Calculated properties

RPBE gives substitutional S on Ti sites at the (101) twin boundary of C54-TiSi₂ (one impurity atom per 0.80 nm², a being the shortest cell edge and c the longest) (remark: not checked against measurements) a segregation energy at the most stable site, relative to a substitutional site in bulk TiSi₂ (negative = favorable segregation) of -0.37 eV.